Computed values

KTh₂Si₆N₁₁(110) slab (P4bm) by r2SCAN (remark: may be polar) → specific surface energy 1.77 J/m^2
RaTaNbSe₄ (Pbcm), temperature: 600, bands: hse06, carriers: holes, doping: 19 by perturbation theory (r²SCAN) → electronic dielectric constant supplied to AMSET 12.2
Nb₂Co₂InBi (I4̄2d) by r²SCAN+rVV10 → mass per unit volume 9.79 g cm⁻³, decomposition energy ΔEd (compound minus competing phases) 54 meV atom⁻¹, E_coh 4.85 eV per atom
Mg2Zn (Pnnm) by r2SCAN → second-largest principal plasma energy ħω_p as a fraction of the largest 0.92, flat-surface absorptance averaged over the solar spectrum 15 %, T_vis (daylight, 10 nm thick film) 16 %, localized surface plasmon resonance quality factor −ε1/ε2 at 633 nm 1.89, reflectance R at λ = 633 nm 87 %, variation of reflectance R with polarisation at 633 nm 3 points
Ti₆Ru₆AsP₅ (Imm2) by r2SCAN → E_f -1.04 eV per atom
Nb₂Ni(001) slab (I4/mcm), ISPIN = 1 by r2SCAN → specific surface energy 2.64 J/m^2
AgCuB₂Se₄ (P222₁) by r²SCAN's bands fitted to HSE06's (with spin-orbit coupling) → energy gap Eg of the band structure used, at the HSE06+SOC level 2.40 eV
AlGeP (P3m1) by r2SCAN → shear modulus G 53 GPa, E-modulus 130 GPa
Cs₂MgHg₂Te₄ (C2/c) by r²SCAN+rVV10 → net spin moment 0.00 μB/atom
Tl₂SiO₃ (Cmc2₁) by r2SCAN → mass per unit volume 7.45 g cm⁻³, decomposition energy ΔEd (compound minus competing phases) 31 meV atom⁻¹, E_coh 4.80 eV per atom
Zr₃GeO₈ (I4̄2m) by r2SCAN → phonon thermal conductivity κph in the direction where it is highest, from the Boltzmann equation with r2SCAN at 300 K 4.87 W/(m K), κ_lat/α_linear (r2SCAN, 300 K) 0.72 MW/m
SiSe₂ (I4̄2d) by Meep, on r²SCAN with the gap of HSE06 → wire grid polarizer contrast ratio at 193 nm 26.8 dB, wire-grid transmission for the passed polarisation at 193 nm 32 %
MnAl2O4 spinel (Fd-3m), temperature: 300, grain: 20 by Boltzmann equation in the hybrid HSE06 → mean frequency-normalised phonon linewidth at 300 K from HSE06 Boltzmann transport 1.10 %, relative coherence contribution to the lattice thermal conductivity at 300 K (BTE, HSE06) 3.63 %
Ba₂PbSbO₆(011) slab (C2/m) by r2SCAN → work function φ 3.57 eV
AlSb(211) slab (Pm3̄n) by r2SCAN → specific surface energy 0.37 J/m^2
PtHfTiO₆ (P312) by r²SCAN+U → cell volume per atom 11.2 Å3/atom